[HISS] H interstitial (H_i) near the interface, nitrided SiO2 on 4H-SiC polar faces, 3.5 Å into the amorphous SiO2 from interface 1, the Si face, (0001), of 4H-SiC against nitrided SiO2, bonded to 1 C at charge +1, bonded to 1 Si at charge -1 (remark: one site in one model; a metastable level in HSE06; its depth differs with its charge; the same calculation in HSE06 missed its lab check): ε(0/-1) − E_VBM, 4H-SiC = 1.76 eV
[HSE06] near-interface O vacancy in Al2O3/4H-SiC(0001), 3.4 Å into the amorphous Al2O3 from interface 1, the Si face, (0001), of 4H-SiC against Al2O3, at a site bonded to 3 Al (remark: one site in one model; one charge is only metastable; includes a wider rearrangement of the stack; not converged with the cell's size; a lower structure may be missing; this method missed its lab check): ε(+2/+1) − E_VBM, 4H-SiC = 3.20 eV, EC − ε(+2/+1) of 4H-SiC = -0.07 eV, (+2/+1) charge transition level above the VBM of amorphous Al2O3 = 5.12 eV, trap depth below the conduction band of amorphous Al2O3, +2/+1 transition = 0.31 eV